Computed values

rev-vdW-DF2 on r2SCAN+rVV10 geometries gives single Ta atom on unsupported 1H-phase MoSe2 monolayer with a Mo vacancy and three of the Se atoms bonded to it also missing, cut from the upper face (remark: not checked against measurements; leaving the opening costs more) an out-of-plane migration barrier through the layer, starting at the deepest site of 1.21 eV.
ωB97M-V//ωB97X-D3(BJ) predicts that the gas-phase dissociative ionization e⁻ + AsCl2(hmds) → AsCl(hmds) + Cl⁺ + 2 e⁻ (hmds: bis(trimethylsilyl)amido) (remark: not checked against measurements) has a thermodynamic threshold (T = 0 K) of 16.21 eV.
RPBE predicts that bulk diffusion of O in W (remark: the same calculation in r2SCAN missed its lab check) has an interstitial O migration barrier of 0.21 eV.
DFT (r2SCAN) gives 4H-SiC (P63mc) doped with beryllium to 1.3×10²¹ cm⁻³ (2.78% of the silicon sites) (neutral dopants periodically arranged on hexagonal sites (4 C neighbors, symmetry 3m), undoped lattice constants from r2SCAN, SOC omitted) (remark: not checked against measurements; another form is close in energy, and other methods may prefer it) a change in VBM energy due to doping, with the host atom cores as reference of 0.297 eV, a valence-band-edge spectral weight after doping of 58 %, a proportion of the VBM wavefunction residing on Be of 4.4 %, a valence-band-edge spin splitting ΔEv (minority − majority) of 0.157 eV, a host-core-aligned shift of the conduction band minimum (CBM) with doping of 0.136 eV and a Bloch spectral weight of the CB edge of 99 %.
HSE06 ΔSCF gives an O atom (bonded to 2 Al at 1.79 to 1.98 Å and 1 Zr at 2.04 Å; 4.8 Å from the defect's centre; 0.2 Å into the amorphous Al2O3 from the interface) at an O vacancy (charge 0; 0.9 Å into the amorphous Al2O3 from the interface) in a stack of all-amorphous ZrO2-on-Al2O3 stack (remark: atoms' shifts narrowly missed their lab check; one small model of the interface; includes a wider rearrangement of the stack; includes this model's interface dipole) an O 1s core-level shift with respect to the mean binding energy in the interior of a-ZrO2 without the defect of 0.31 eV.
DFT-PBEsol predicts that monoclinic (P21/c) HfO2 with La on 6.25% of the cation sites and V on 6.25% of the cation sites (stress-free, one quasi-random Hf28La2V2O64 cell) (remark: not checked against measurements) has an ε∞ (mean) of 5.21.
hybrid DFT (HSE06) predicts that the point defect Pt_B in Al7BN8 in Cm, no. 8 (atomically ordered alloy) has a zero-phonon line (ZPL) for electron capture at q = 0 of 2.83 eV, a Franck–Condon relaxation energy on electron trapping by the 0 charge state of 0.69 eV, an average phonon energy ⟨ħω⟩ for electron trapping at a defect of charge 0 of 79 meV, a Huang–Rhys factor (lower bound) for electron capture in the 0 charge state of 8.6, a classical activation energy for non-radiative electron capture by a centre of charge 0 of 1.67 eV and a vertical emission energy for radiative electron capture by the 0 state of 2.14 eV.
DFT (r2SCAN) gives In2O3 (Ia-3) at a substitutional Ce doping level of 1.9×10²¹/cm³ (6.25% of In positions) (ordered neutral dopants, site CN = 6 (O neighbors), undoped-host lattice (r2SCAN), site sym. 2, w/o SOC) (remark: not checked against measurements; another form is close in energy, and other methods may prefer it; one dopant per cell can't show mixed charge states; dopant states pin the Fermi level, so the carrier count is an estimate) a number of free electrons per dopant atom of 0.35.
RPBE gives a Ga dangling bond (backed by three N) near the interface of SiO2 on the polar faces of GaN (0.7 Å into the GaN from interface 1, the Ga face, (0001), of GaN against SiO2, total charge 0, reaction: among the atoms of Ga• + H2S, a step that breaks Ga-O, Ga-O and S-H and forms Ga-H and Ga-S) (remark: one path at one site in one model; not checked against measurements) a ΔE = E_final − E_initial of -1.03 eV.
DFT (r2SCAN) gives MgZnO2(Pmc21):Si_Zn 12.5%, 2.6×10²¹ cm⁻³ (ordered alloy, periodic array of neutral dopants, at the undoped r2SCAN lattice, site symmetry m) (remark: not checked against measurements; the host is distorted throughout the cell) a fractional change in lattice parameter a upon cell relaxation of -1.203 %, a relaxed-cell strain along b of -0.643 %, a strain along the c axis if the cell were allowed to relax of 1.400 %, a Δa/a per unit doping concentration of -0.56 Å³ and a calculated strain-only band gap change ΔEg on doping of -0.023 eV.
DFT-PBEsol predicts that tetragonal P42/nmc Hf0.75Zr0.25O2 with Ca substituting 3.12% of the cation sites and charge-compensating vacancies on 1.56% of the O sites (cell and ions relaxed to zero stress, single Hf23Zr8CaO63 SQS cell) (remark: the same calculation in r2SCAN+rVV10 missed its lab check; linear only in small fields; functionals disagree widely) has a tr(ε^S)/3 (static, relative) of 64.5, an ε_min^S (static, smallest principal value) of 20.6, an intermediate principal component of the static permittivity tensor (clamped) of 80.2 and a maximum principal static dielectric constant, strain-clamped of 92.7.
hybrid DFT (HSE06) predicts that the O interstitial near the interfaces of a Hf0.5Zr0.5O2/SiO2/Si(001) gate stack (1.5 Å into the amorphous SiO2 from interface 3, the second interface of SiO2 with Hf0.5Zr0.5O2, bonded to 1 O + 1 Si at charge 0, bonded to 2 Si at charge -2) (remark: one site in one model; shallow levels aren't counted) has a q for all EF within the Si band gap of -2 e.